Ca4SbAsO (No. 107) by DFT (r2SCAN) => density of states effective mass for electrons 0.36 m_0, effective density of states for electrons at T = 300 K 5.4e+18 cm^-3, energy difference between the first and second conduction bands 0.44 eV, hole mass 0.45 m_0, density of states effective mass of holes 0.99 m_0, VB effective density of states at 300 K 2.5e+19 cm^-3
Rb2Hg(CN)4 (No. 227) by hybrid DFT (HSE06) => theoretical energy gap 7.44 eV
AgCu2InS4 (I-42m) by DFT (r2SCAN) => average volume per atom 20.5 Å³/atom
La2TiPt4Ga3 (No. 115) by DFT (r2SCAN) => lanthanum 5d density of states at the Fermi energy per eV per lanthanum atom 0.75, lanthanum 4f density of states at the Fermi energy per eV per lanthanum atom 0.094, titanium 3d density of states at the Fermi energy per eV per titanium atom 0.94, platinum 5d density of states at the Fermi energy per eV per platinum atom 0.44, gallium 4s density of states at the Fermi energy per eV per gallium atom 0.051, gallium 4p density of states at the Fermi energy per eV per gallium atom 0.50
Y2CoGa8 (No. 123) by DFT (r2SCAN) => bulk resistivity times mean free path along the axis where the product is largest 30.3 ×10⁻¹⁶ Ω m²
AcH2F6 (No. 12) by r²SCAN shifted to the HSE06 gap => nb(589 nm) 1.44, index of refraction at 589 nm for light polarized 12° from the c-axis 1.45, index of refraction at 13° to the a-axis for a wavelength of 589 nm 1.67
V7Ga (No. 139) by DFT (r2SCAN) => spectral extent of optical hyperbolicity 0.00 eV, average imaginary part of the interband relative permittivity (800–2500 nm) 54
KCu3Te2 (C2/m) by DFT (r2SCAN) => ΔE_hull 20 meV atom⁻¹, cohesive energy 3.24 eV per atom, volumetric mass density 5.70 g/cm^3, DFT+SOC formation energy -0.391 eV per atom